Crystal	Theory	Remark	Energy per unit area to cleave the defect-free crystal along the boundary planes [J m⁻²]
Σ55 (9-52)[11-2] symmetric tilt grain boundary in bcc Ta	DFT-r2SCAN	not checked against measurements	5.67
Σ3 [1-10] asymmetric tilt grain boundary joining the (110) and (114) planes in rocksalt HfN	DFT-r2SCAN	not checked against measurements	4.82
the (33-64) twin boundary in WC-type TaN	DFT-r2SCAN	not checked against measurements	7.00
[1-100] symmetric tilt grain boundary with (11-27) boundary plane in hcp Zr	DFT-r2SCAN	not checked against measurements	3.81
Σ11 (332)[1-10] symmetric tilt grain boundary in rock-salt ZrN	DFT-r2SCAN	not checked against measurements	5.29
Σ31 (651)[-111] symmetric tilt grain boundary in bcc Nb	DFT-r2SCAN	not checked against measurements	4.68
Σ41 (540)[001] symmetric tilt grain boundary in rock-salt TiN	DFT-r2SCAN	not checked against measurements	5.46
the (21-33) twin boundary in hcp Ti	DFT-r2SCAN	not checked against measurements	4.20
(101)/[010] symmetric tilt GB of β-Sn	DFT-r2SCAN	not checked against measurements	0.88
the Σ19 (116)[1-10] symmetric tilt grain boundary in fcc Al	DFT-r2SCAN	not checked against measurements	2.24
rutile SnO2 (401)[010] symmetric tilt grain boundary	DFT-r2SCAN	not checked against measurements	3.37
Σ49 (853)[-111] symmetric tilt grain boundary in diamond-cubic Si	DFT-r2SCAN	not checked against measurements	3.32
the (201)[010] symmetric tilt grain boundary in rutile TiO2	DFT-r2SCAN	not checked against measurements	2.29
Σ59 (553)[1-10] symmetric tilt grain boundary in diamond-cubic Ge	DFT-r2SCAN	not checked against measurements	2.49
Σ75 (7-51)[11-2] symmetric tilt grain boundary in fcc Au	DFT-r2SCAN	not checked against measurements	2.19